* C interstitial in a TiN(001)/amorphous HfO₂/TiN(001) stack containing 5.2 additional O per nm², in the electrode's outer plane at interface 1, 8.6×10¹³ per cm²: LAK (remark: one site in one model; includes another atom's leaving its site; includes a wider rearrangement of the stack; not checked against measurements) formation energy at the electrode's Fermi level (against graphite) 2.27 eV